Calculated properties

With r2SCAN meta-GGA, we obtain for an In atom (bonded to 5 O; 3.83 Å from the defect) at interstitial H (charge -1; as H on metal; nearest metals In at 1.8 Å, In at 1.9 Å, Ga at 2.7 Å, Ga at 3.2 Å and In at 3.4 Å) in amorphous phase of In-Ga-Zn-O with 2:2:1 cation stoichiometry (remark: such values missed their lab check, which had only other elements; a learned potential made the glass; usually not the lowest form at this charge) a ¹¹⁵In quadrupole coupling C_Q (eQV_zz/h) of 149 MHz and an electric-field-gradient (EFG) asymmetry η of 0.39.
Calculations on the gas-phase ion-pair formation e⁻ + GaMe2(OAc) → GaMe2⁺ + OAc⁻ + e⁻ with B2GP-PLYP-D3(BJ)//ωB97X-D3(BJ) (remark: not checked against measurements) yield a thermodynamic threshold energy at 0 K of 7.74 eV.